{"formula": "rhombohedral Mg2Sc2Ag3", "sg": "R-3m, no. 166", "xc": "PET-OMat-S (machine-learned potential)", "remark": "without LO-TO splitting", "highest phonon wavenumber at q = 0 (without LO–TO splitting) [1/cm]": 256}
{"formula": "orthorhombic Ca2AgZn3Sn4", "sg": "C222, no. 21", "xc": "r2SCAN", "length of lattice vector a [Å]": 6.379, "unit cell dimension b [Å]": 6.397, "lattice parameter c [Å]": 11.55}
{"formula": "Ti2GeN", "sg": "R-3m", "case": "neutral Ge vacancy, 28-atom cell, from the pure elements", "xc": "PBEsol", "energy of formation [eV]": 1.55}
{"formula": "Ca9Bi3N2", "sg": "P-3m1", "case": "neutral C interstitial, 28-atom cell, from the pure elements", "xc": "LDA", "energy of formation [eV]": -0.08}
{"formula": "rhombohedral MgHf2Pt4Zn", "sg": "R-3m, no. 166", "case": "(10-10)-oriented surface, film 6.5 angstroms in thickness", "xc": "LDA", "electron work function [eV]": 4.24}
{"formula": "tetragonal CuGaAl", "sg": "P4/nmm, no. 129", "case": "neutral copper-on-aluminum antisite defect (Cu_Al), supercell of 24 atoms", "xc": "r2SCAN+SOC", "N(E) within ~0.4 eV of EF [states/eV per atom]": 0.291}
{"formula": "orthorhombic La3Ga3Al8", "sg": "Immm, no. 71", "case": "gallium-site mercury (Hg_Ga) (10-fold site), on 1 of 9 sublattice sites", "xc": "MACE-MPA-0 (machine-learned potential)", "energy of substitution [eV]": 0.19}
{"formula": "Ga6AlPAs6", "sg": "R3m", "case": "neutral Cu interstitial, 42-atom cell", "xc": "r2SCAN", "remark": "doubtful", "net μ_spin per cell [μB]": 0.228, "maximum local spin moment [μB]": 0.028}